Computed values

LaThSe4Cl4 in No. 5
functional: r2SCAN+D3(BJ)
electronic DOS in a window of about ±0.4 eV centered on the Fermi energy: 0.128 states/eV per atom
maximum zone-centre phonon frequency ω_max of the modelled cell: 315.5 cm-1